formula  symmetry  case  functional  remark  result
m-HfO₂(010) surface  -  5.2 Å thin film  PBEsol  -  ⟨dNN⟩ 1.969 Å; film thickness (nucleus to nucleus) 4.127 Å; smallest interatomic separation 1.920 Å
In5GaSb5As  Cm  -  PBEsol  -  E_form -0.08 eV/atom
Pd₂Ni₃  C2/m  -  PBEsol  -  magnetic moment per atom 0.54 Bohr magnetons per atom
LaYO3  P-3m1  F substituting for O (next to 4 Y), 16.7% F  PBEsol  doubtful  M_tot per cell 0.223 μB; maximum site-projected spin moment 0.028 μB
TiMo  Cmmm  (100) surface, 11.1 Å film  PBE+rVV10L  -  density of states N(E) averaged over approximately EF ± 0.2 eV 1.362 states/eV per atom
Li4Ag4SO3  Imm2  -  PBE  -  E_form -0.90 eV/atom
NbAsP(100) surface  C2/m  4.0 Å thin film  LDA  -  WF 4.52 eV
CsCl-type TiRu  -  -  LDA  -  density of states N(E) averaged over approximately EF ± 0.4 eV 0.295 states/eV per atom
rutile MnO₂(100) surface  -  6.7 Å thin film  PW91  not the ground state  magnetic moment per atom 1.00 Bohr magnetons per atom
CdZnCl4  C2/m  sheet, 2 layers  PBE+D3(BJ)  -  cleavage energy 0.21 J m⁻²
Ni3Ru5Ge2Si2  Pm  -  r2SCAN  -  computed energy band gap 0.00 eV
Ba₂ZnPBi  Ima2  -  PBE  -  E_form -0.81 eV/atom
Sn3S4Se2  Cm  sheet, 1 layer  vdW-DF-cx  -  computed minimum direct band gap 1.022 eV
Mg₂CdZn₂Te₅(010) surface  Imm2  8.9 Å thin film  PBEsol  -  computed minimum direct band gap 1.912 eV
WMoTe₄  P6̄m2  neutral tungsten vacancy, pure-element reservoirs, 24-atom supercell  rev-vdW-DF2  -  energy of formation 2.37 eV
CdIn(110) surface  P4/nmm  6.7 Å thin film  PBE+D3  -  computed energy band gap 0.00 eV